Simulation summary

Co2Fe3(001) surface [I4/mmm], t_film = 21.1 Å by DFT (r2SCAN) (remark: doubtful: it includes the strain energy of another functional's geometry) => surface formation energy 2.80 J/m^2
BaVS3, (110) film, about 11 Å thick, with O for the outermost S by hybrid DFT (HSE06) (remark: doubtful) => calculated band gap 1.05 eV